Task: estimate the HISS result for the (11-20) surface plane of RbLi2BiCl6 (rubidium lithium bismuth chloride) (space group R-3) (6.6 Å thick film) (remark: doubtful: the cells may differ in a second way, such as a distortion that only some of them made, so their differences needn't come from the stated change).
Answer: computed lowest direct bandgap 5.132 eV

Task: estimate the PET-MAD-S 1.6+D3(BJ) (machine-learned potential) result for GaIn6As2PSb4 (space group Cm).
Answer: B_0 50 GPa

Q: What does r2SCAN give for Ga incorporated on the Si sublattice (Ga_Si) in Ti2WC2Si (space group P63/mmc) (site fraction 1/8)?
A: The mean density of states in a window of roughly ±0.4 eV centred on E_F is 0.433 states/eV per atom.

Task: estimate the PET-OMat-S (machine-learned potential) result for a neutral vacancy on the Sr sublattice (V_Sr) in SrLa2P (strontium lanthanum phosphide) (space group Cm) (supercell size: 36 atoms, reference: pure elements).
Answer: formation enthalpy 0.68 eV

Task: estimate the TASK result for the (11-20) surface plane of Ba-Pd-Zn-Al compound BaPdZnAl (space group R3m) (4.4 Å thick film).
Answer: mean density of states in a window of roughly ±0.2 eV centred on E_F 0.633 states/eV per atom

Task: estimate the BEEF-vdW result for Nb incorporated on the Mo sublattice (Nb_Mo) in MoNi2Si3 (molybdenum nickel silicide) (space group R3m) (site fraction 1/4) (remark: doubtful: it includes the strain energy of another functional's geometry).
Answer: substitution energy -0.82 eV

Q: What does r2SCAN+D3(BJ)-ATM give for a two-dimensional structure of GaInSSe (space group P3m1) (2-layer)?
A: The cleaving energy is 0.22 J m⁻².

Q: What does HSE12 give for a neutral vacancy on the Mo sublattice (V_Mo) (site 3 of 4) in Mo4S7Te (space group P3m1) (36-atom supercell)?
A: The computed largest gap near E_F is 0.982 eV and the computed ε(lowest unoccupied) − ε(highest occupied) is 0.982 eV.

Q: What does Stillinger-Weber (force field) give for Cd4HgSe2Te3 (space group R3m)?
A: The atomic volume is 31.3 Å^3/atom.

Q: What does PBEsol give for the (100) surface plane of V-Sn compound V2Sn (space group I4/mmm) (6.5 Å thick film)?
A: The E_vac − E_F is 3.91 eV.

Task: estimate the vdW-DF-cx result for Ir incorporated on the Sr sublattice (Ir_Sr) in scheelite-type strontium molybdate (space group I41/a) (site fraction 1/4).
Answer: total spin moment per cell 1 Bohr magnetons and maximum local spin moment 0.700 Bohr magnetons

Q: What does HSE06 give for vanadium incorporated on the Si sublattice in chalcopyrite zinc silicon arsenide (space group I-42d) (site fraction 1/8) (remark: doubtful)?
A: The computed largest gap near E_F is 0.829 eV.
When undoped ZnSiAs2 (chalcopyrite, I-42d) is measured, the band gap is 1.7 eV (300 K, direct).

Task: estimate the PBEsol result for Ga3In2As4Sb (space group I-4m2).
Answer: lowest zone-center optical phonon frequency (negative if imaginary) 32.17 1/cm

Q: What does HSE06 give for the (100) surface of MgHg2Se3 (space group Imm2) (6.5 Å film)?
A: The surface energy σ is 0.29 J m⁻².

Q: What does r2SCAN give for HfZr4C5 (hafnium zirconium carbide) (space group C2/m)?
A: The a-axis length is 5.753 Å, the unit-cell parameter b is 3.322 Å and the length of lattice vector c is 13.70 Å.

Q: What does LDA give for Sn substituting for Sb (site 1 of 2) in In2AsSb (space group P1) (1 in 8) (remark: doubtful: it includes the strain energy of another functional's geometry)?
A: The substitution energy is 0.81 eV.

Q: What does HISS+SOC give for the (11-20) surface of Cd4S3Te (space group R3m) (4.2 Å film)?
A: The EA is 3.32 eV.

Task: estimate the HSEsol result for Hf3CoGe2 (hafnium cobalt germanide) (space group Pnma).
Answer: mean density of states in a window of roughly ±0.4 eV centred on E_F 0.427 states/eV per atom

Task: estimate the PET-MAD-S 1.6 (machine-learned potential) result for FrAsH (space group C2/m) (remark: doubtful: it relaxed to a cell whose proportions differ from the given one's by over 8%).
Answer: B_0 11 GPa

Q: What does PET-OMat-S (machine-learned potential) give for Sb substituting for Te (next to 1 Ag and 2 In) in AgIn4AlTe8 (space group P-42m) (1 in 16)?
A: The substitution energy is 0.98 eV.

Task: estimate the HSE06 result for Al substituting for Mg in MgZr4Cu (space group P4/mmm) (1 in 4).
Answer: substitution energy -0.69 eV

Q: What does MACE-MPA-0 (machine-learned potential) give for Hg2Cu4SiGeS4Se4 (space group P1)?
A: The atomic volume is 21.9 Å^3/atom.

Q: What does HSE06 give for a slab cut parallel to the (0001) plane of Mg3Bi2 (magnesium bismuthide) (~14 Å thick, outermost Bi replaced by As)?
A: The EA is 4.98 eV.

Q: What does PBEsol+DMFT give for the (100) surface plane of AgNiO2 (silver nickelate) (space group C2/m) (5.2 Å thick film)?
A: The computed energy gap is 0.00 eV.

Q: What does PBEsol give for Zr4N5 (zirconium nitride) (space group C2/m)?
A: The B_0 is 220 GPa.

Q: What does PBEsol give for Sb incorporated on the P sublattice (Sb_P) in Cu3PSe4 (copper selenophosphate) (space group I-42m) (site fraction 1/5)?
A: The substitution energy is 0.01 eV.

Task: estimate the HSE06 result for Ge substituting for Ga (4-fold site) in SrFeGa4 (space group Pmma) (1 in 16) (remark: doubtful: a label or description may not fit the structure that was computed).
Answer: total spin moment per cell 7.782 Bohr magnetons

Q: What does r2SCAN+SOC give for the Au-Cu-In-Sn compound Au2CuIn2Sn (space group P-4m2)?
A: The mean density of states in a window of roughly ±0.4 eV centred on E_F is 0.359 states/eV per atom.

Task: estimate the rev-vdW-DF2 result for a two-dimensional structure of Ge2Te3 (space group R-3m) (2-layer).
Answer: E_vac − E_F 5.05 eV

Task: estimate the r2SCAN result for a neutral vacancy on the Sr sublattice (V_Sr) (next to 2 Pd and 4 Zn) in Sr-Pd-Zn compound Sr4PdZn3 (space group Pmm2) (32-atom supercell).
Answer: mean density of states in a window of roughly ±0.4 eV centred on E_F 0.641 states/eV per atom

Q: What does PBEsol give for the Ni-Sn compound Ni3Sn (space group P63/mmc)?
A: The formation energy is -0.22 eV atom⁻¹.
When it is measured, the formation enthalpy is -97.3 kJ/mol, or -0.252 eV/atom (298 K).

Task: estimate the PBEsol result for the (11-20) surface plane of SnCd2S2Se (space group P3m1) (4.0 Å thick film).
Answer: computed energy gap 2.16 eV